## NaLuO2 [R-3m], (10-10) surface, 3.8 Å film
DFT-PBEsol results
IP: 3.31 eV

## TaVRuAl [F-43m, #216], neutral Vac_Ta, 32-atom cell, from the pure elements
MS0 results
remark: doubtful: it includes the strain energy of another functional's geometry
E_form: 3.73 eV